Computed values

- Mg2AsN3 in Cmc21: a calculation of effective masses (r2SCAN on HSE06's structure, without spin-orbit coupling) effective hole mass m$_h$* along the direction of smallest mass 0.86 m0, m$_h$* along the heaviest direction 3.09 m0, splitting between the top two valence bands at the VBM 0.00 eV, min[E$_{CB2}$(k) − E$_{CB1}$(k)] for k near the CBM (r2SCAN) 1.69 eV, minimum energy spacing between the highest and second-highest valence bands near the band edge 0.00 eV
- Ba2PbWO6 in Fm-3m: a calculation of effective masses (r2SCAN on HSE06's structure, without spin-orbit coupling) effective hole mass m$_h$* along the direction of smallest mass 0.37 m0, m$_h$* along the heaviest direction 0.37 m0, splitting between the top two valence bands at the VBM 1.96 eV, minimum energy separation to the next conduction band for states near the CBM 0.65 eV, minimum energy spacing between the highest and second-highest valence bands near the band edge 1.84 eV
- monoclinic AlLi$_5$S$_4$ in P2$_1$/m, no. 11: a calculation of effective masses (r2SCAN on HSE06's structure, without spin-orbit coupling) effective hole mass m$_h$* along the direction of smallest mass 0.42 m0, m$_h$* along the heaviest direction 3.62 m0, splitting between the top two valence bands at the VBM 0.19 eV, min[E$_{CB2}$(k) − E$_{CB1}$(k)] for k near the CBM (r2SCAN) 0.46 eV, minimum energy spacing between the highest and second-highest valence bands near the band edge 0.09 eV, energy separation between the CBM and the opposite-spin conduction band edge 0.00 eV
- trigonal LaPbSbO$_6$ in P312, no. 149: a calculation of effective masses (r2SCAN on HSE06's structure, without spin-orbit coupling) effective hole mass m$_h$* along the direction of smallest mass 4.00 m0, m$_h$* along the heaviest direction 5.36 m0, splitting between the top two valence bands at the VBM 0.12 eV, minimum energy separation to the next conduction band for states near the CBM 2.26 eV, minimum energy spacing between the highest and second-highest valence bands near the band edge 0.00 eV
- trigonal HgAs$_2$O$_6$ in P$\bar{3}$1m, no. 162: a calculation of effective masses (r2SCAN on HSE06's structure, without spin-orbit coupling) effective hole mass m$_h$* along the direction of smallest mass 0.73 m0, m$_h$* along the heaviest direction 1.34 m0, splitting between the top two valence bands at the VBM 0.00 eV, minimum energy separation to the next conduction band for states near the CBM 4.12 eV, minimum energy spacing between the highest and second-highest valence bands near the band edge 0.00 eV
- Ge2Te3I4 in P-3m1: r2SCAN+D4 effective hole mass m$_h$* along the direction of smallest mass 0.49 m0, splitting between the top two valence bands at the VBM 0.29 eV, average in-plane electron effective mass 0.12 m0
- Ba2CdWO6 in I4/m: a calculation of effective masses (r2SCAN on HSE06's structure, without spin-orbit coupling) effective hole mass m$_h$* along the direction of smallest mass 0.99 m0, m$_h$* along the heaviest direction 1.02 m0, splitting between the top two valence bands at the VBM 0.34 eV, minimum energy separation to the next conduction band for states near the CBM 0.42 eV, minimum energy spacing between the highest and second-highest valence bands near the band edge 0.00 eV, energy separation between the CBM and the opposite-spin conduction band edge 0.00 eV
- tetragonal GaAsO$_4$ in I4$_1$md, no. 109: a calculation of effective masses (r2SCAN on HSE06's structure, without spin-orbit coupling) effective hole mass m$_h$* along the direction of smallest mass 1.31 m0, m$_h$* along the heaviest direction 2.30 m0, splitting between the top two valence bands at the VBM 0.57 eV, minimum energy separation to the next conduction band for states near the CBM 3.74 eV, minimum energy spacing between the highest and second-highest valence bands near the band edge 0.48 eV
- monoclinic ordered TeI$_{0.5}$Br$_{0.5}$ in C2/m, no. 12: a calculation of effective masses (r2SCAN on HSE06+D3's structure, without spin-orbit coupling) effective hole mass m$_h$* along the direction of smallest mass 0.47 m0, m$_h$* along the heaviest direction 2.43 m0, splitting between the top two valence bands at the VBM 0.17 eV, minimum energy separation to the next conduction band for states near the CBM 0.23 eV, minimum energy spacing between the highest and second-highest valence bands near the band edge 0.09 eV, larger of the average electron and hole effective masses in r2SCAN 0.85 m0
- rhombohedral ordered Sr$_{0.5}$Ca$_{0.5}$SnO$_3$ in R3, no. 146: a calculation of effective masses (r2SCAN on HSE06's structure, without spin-orbit coupling) effective hole mass m$_h$* along the direction of smallest mass 3.28 m0, m$_h$* along the heaviest direction 5.87 m0, splitting between the top two valence bands at the VBM 0.22 eV, minimum energy separation to the next conduction band for states near the CBM 3.39 eV, minimum energy spacing between the highest and second-highest valence bands near the band edge 0.02 eV
- rhombohedral SnCaSe$_2$ in R$\bar{3}$m, no. 166: a calculation of effective masses (r2SCAN on HSE06's structure, without spin-orbit coupling) effective hole mass m$_h$* along the direction of smallest mass 0.27 m0, m$_h$* along the heaviest direction 0.35 m0, splitting between the top two valence bands at the VBM 1.60 eV, minimum energy separation to the next conduction band for states near the CBM 0.93 eV, minimum energy spacing between the highest and second-highest valence bands near the band edge 1.49 eV, larger of the average electron and hole effective masses in r2SCAN 0.32 m0
- trigonal Li$_2$SiN$_2$ in P$\bar{3}$m1, no. 164: a calculation of effective masses (r2SCAN on HSE06's structure, without spin-orbit coupling) effective hole mass m$_h$* along the direction of smallest mass 0.41 m0, m$_h$* along the heaviest direction 2.30 m0, hole density-of-states effective mass 3.26 m0, splitting between the top two valence bands at the VBM 0.18 eV, minimum energy spacing between the highest and second-highest valence bands near the band edge 0.01 eV
- CuScSeS in C2/m: a calculation of effective masses (r2SCAN on HSE06's structure, without spin-orbit coupling) effective hole mass m$_h$* along the direction of smallest mass 0.26 m0, m$_h$* along the heaviest direction 1.28 m0, splitting between the top two valence bands at the VBM 0.10 eV, minimum energy separation to the next conduction band for states near the CBM 0.19 eV, minimum energy spacing between the highest and second-highest valence bands near the band edge 0.04 eV, energy separation between the CBM and the opposite-spin conduction band edge 0.00 eV
- cubic perovskite NbAgO$_3$: a calculation of effective masses (r2SCAN on HSE06's structure, without spin-orbit coupling) effective hole mass m$_h$* along the direction of smallest mass 1.84 m0, m$_h$* along the heaviest direction 1.84 m0, splitting between the top two valence bands at the VBM 0.58 eV, minimum energy separation to the next conduction band for states near the CBM 0.91 eV, minimum energy spacing between the highest and second-highest valence bands near the band edge 0.33 eV
- rhombohedral AlGaO$_3$ in R32, no. 155: a calculation of effective masses (r2SCAN on HSE06's structure, without spin-orbit coupling) effective hole mass m$_h$* along the direction of smallest mass 2.60 m0, m$_h$* along the heaviest direction 2.89 m0, splitting between the top two valence bands at the VBM 0.28 eV, minimum energy separation to the next conduction band for states near the CBM 3.50 eV, minimum energy spacing between the highest and second-highest valence bands near the band edge 0.04 eV
- monoclinic SnCaGeO$_5$ in C2/c, no. 15: a calculation of effective masses (r2SCAN on HSE06's structure, without spin-orbit coupling) effective hole mass m$_h$* along the direction of smallest mass 2.00 m0, m$_h$* along the heaviest direction 11.9 m0, splitting between the top two valence bands at the VBM 0.39 eV, minimum energy separation to the next conduction band for states near the CBM 2.66 eV, minimum energy spacing between the highest and second-highest valence bands near the band edge 0.16 eV
- trigonal AuCuLu$_2$Se$_4$ in P3m1, no. 156: a calculation of effective masses (r2SCAN on HSE06's structure, without spin-orbit coupling) effective hole mass m$_h$* along the direction of smallest mass 0.539 m0, m$_h$* along the heaviest direction 1.32 m0, splitting between the top two valence bands at the VBM 0.00 eV
- tetragonal PdHgCs$_2$Cl$_6$ in I4/mmm, no. 139: a calculation of effective masses (r2SCAN on HSE06's structure, without spin-orbit coupling) effective hole mass m$_h$* along the direction of smallest mass 1.23 m0, m$_h$* along the heaviest direction 4.17 m0, splitting between the top two valence bands at the VBM 0.16 eV, minimum energy separation to the next conduction band for states near the CBM 1.51 eV, minimum energy spacing between the highest and second-highest valence bands near the band edge 0.06 eV, largest r²SCAN effective mass of either carrier type along any direction 4.17 m0
- zinc-blende SrO in F$\bar{4}$3m, no. 216: a calculation of effective masses (r2SCAN on HSE06's structure, without spin-orbit coupling) effective hole mass m$_h$* along the direction of smallest mass 2.82 m0, m$_h$* along the heaviest direction 2.82 m0, splitting between the top two valence bands at the VBM 0.67 eV, minimum energy separation to the next conduction band for states near the CBM 5.00 eV, minimum energy spacing between the highest and second-highest valence bands near the band edge 0.00 eV
- orthorhombic Al$_2$InN$_3$ in Cmc2$_1$, no. 36: a calculation of effective masses (r2SCAN on HSE06's structure, without spin-orbit coupling) effective hole mass m$_h$* along the direction of smallest mass 0.84 m0, m$_h$* along the heaviest direction 2.92 m0, splitting between the top two valence bands at the VBM 0.07 eV, min[E$_{CB2}$(k) − E$_{CB1}$(k)] for k near the CBM (r2SCAN) 2.33 eV, minimum energy spacing between the highest and second-highest valence bands near the band edge 0.00 eV
- tetragonal CdGeN$_2$ in I$\bar{4}$2d, no. 122: a calculation of effective masses (r2SCAN on HSE06's structure, without spin-orbit coupling) effective hole mass m$_h$* along the direction of smallest mass 1.24 m0, m$_h$* along the heaviest direction 1.33 m0, splitting between the top two valence bands at the VBM 0.28 eV, minimum energy separation to the next conduction band for states near the CBM 2.39 eV, minimum energy spacing between the highest and second-highest valence bands near the band edge 0.21 eV
- tetragonal ordered PbZr$_{0.5}$Ti$_{0.5}$O$_3$ in I4mm, no. 107: a calculation of effective masses (r2SCAN on HSE06's structure, without spin-orbit coupling) effective hole mass m$_h$* along the direction of smallest mass 0.47 m0, m$_h$* along the heaviest direction 1.11 m0, splitting between the top two valence bands at the VBM 0.73 eV, minimum energy separation to the next conduction band for states near the CBM 0.15 eV, minimum energy spacing between the highest and second-highest valence bands near the band edge 0.56 eV
- Zn2GaSbO6 in R3: a calculation of effective masses (r2SCAN on HSE06's structure, without spin-orbit coupling) effective hole mass m$_h$* along the direction of smallest mass 2.82 m0, m$_h$* along the heaviest direction 5.34 m0, splitting between the top two valence bands at the VBM 0.01 eV, minimum energy separation to the next conduction band for states near the CBM 4.27 eV, minimum energy spacing between the highest and second-highest valence bands near the band edge 0.00 eV
- rhombohedral ScNaSe$_2$ in R$\bar{3}$m, no. 166: a calculation of effective masses (r2SCAN on HSE06+D3's structure, without spin-orbit coupling) effective hole mass m$_h$* along the direction of smallest mass 0.39 m0, m$_h$* along the heaviest direction 3.27 m0, splitting between the top two valence bands at the VBM 0.00 eV, minimum energy separation to the next conduction band for states near the CBM 1.56 eV, minimum energy spacing between the highest and second-highest valence bands near the band edge 0.00 eV, larger of the average electron and hole effective masses in r2SCAN 0.64 m0